Simulation summary

[LDA] O₄TaZr(001) slab in P2₁/c, 10.5 Å film: calculated bandgap = 0.2 eV